Calculated properties

- W2SiGe3 (Amm2), (010) surface, 4.7 Å film: DFT-PBE mean distance to the nearest neighbour 2.605 Å, distance between the film's outermost nuclei 3.528 Å, shortest distance between two atoms 2.456 Å
- ordered PbS0.5Se0.5 (R-3m, no. 166), (11-20) facet, film thickness 8.5 Å: DFT-PBEsol mean distance to the nearest neighbour 2.761 Å, distance between the film's outermost nuclei 6.294 Å, shortest distance between two atoms 2.726 Å
- ordered In0.5Ga0.5Se0.5Te0.5 (Cm, no. 8), two-dimensional crystal, 2-layer slab: rev-vdW-DF2 mean distance to the nearest neighbour 2.613 Å, height between the outermost atoms 8.589 Å, mean spacing of the layers 5.185 Å
- rock-salt hafnium carbide (Fm-3m, no. 225), (110) facet, film thickness 11.3 Å: DFT (LDA) mean distance to the nearest neighbour 2.230 Å, distance between the film's outermost nuclei 9.599 Å, shortest distance between two atoms 2.154 Å
- W3S3TeSe2 (Cm), sheet, 1 layer: r2SCAN+D3(BJ) mean distance to the nearest neighbour 2.474 Å, height between the outermost atoms 3.453 Å, lattice constant a 5.664 Å
- titanium niobium germanide TiNbGe4 (F222, no. 22), (110) facet, film thickness 4.3 Å: DFT-PBEsol mean distance to the nearest neighbour 2.592 Å, distance between the film's outermost nuclei 3.684 Å, shortest distance between two atoms 2.550 Å
- NaCl-type magnesium selenide, (001) facet, film thickness 10.9 Å: DFT-r2SCAN mean distance to the nearest neighbour 2.670 Å, distance between the film's outermost nuclei 8.400 Å, shortest distance between two atoms 2.614 Å
- silica (C2221, no. 20), (110) facet, film thickness 4.3 Å: DFT (LDA) mean distance to the nearest neighbour 1.627 Å, distance between the film's outermost nuclei 2.206 Å, shortest distance between two atoms 1.609 Å